Task: estimate the DFT (PBEsol) result for Mo occupying Si sites at the (011) twin plane in C54 TiSi2 (solute density 0.88 per nm², axis labels chosen so that a < b < c) (remark: not checked against measurements).
Answer: E_seg (best site, relative to the matching site in bulk TiSi2, negative if bound) -0.36 eV